Formula & Symmetry & Method & Result \\
\hline
Te2O3F3 & R-3 & r2SCAN+rVV10 & calculated smallest direct gap 3.02 eV; calculated band gap with SOC 2.94 eV \\
monoclinic MnC2O4·2H2O & - & HSE06 & calculated smallest direct gap 3.82 eV \\
manganese gallium chromium sulfide (Mn2GaCr3S8) & R-3m & r2SCAN & calculated smallest direct gap 1.11 eV \\
K(NH3)OH & C2/m & HSE06 & calculated smallest direct gap 5.73 eV; calculated band gap with SOC 5.66 eV \\
Mn3FeSn2(PO4)6 & P1 & HSE06 & calculated smallest direct gap 1.53 eV; calculated band gap with SOC 1.45 eV \\
PuS2Br2 & C2/m & HSE06 & calculated smallest direct gap 1.43 eV \\
BiGa3(BO3)4 & R32 & r2SCAN & calculated smallest direct gap 4.77 eV; calculated band gap with SOC 3.54 eV \\
InGaAl2S6 & C2/c & HSE06 & calculated smallest direct gap 2.61 eV; calculated band gap with SOC 2.44 eV \\